Computed values

When a metal–ferroelectric–metal stack (P4mm KNbO₃ (001) film, TiN (001) electrodes, short-circuited) (17 cation planes thick, ending in KO, rock-salt TiN strained to fit the film, started as one domain, polarity named as it started) is calculated with RPBE on r²SCAN+rVV10 geometries (remark: the same calculation in HSE06 missed its lab check; the electrode is strained by up to 6.0%; the film split into two opposed domains, so its polarization and field are only means; carriers spilled into the film in r2SCAN+rVV10, so barriers and fields reflect a pinned band edge, not the interface; rough, as the potential in the film isn't linear), the electron barrier (interface that the polarization points away from) is -0.50 eV, the electron barrier (interface that the polarization points toward) is -0.49 eV, the hole barrier (interface that the polarization points away from) is 2.11 eV and the hole barrier (interface that the polarization points toward) is 2.09 eV.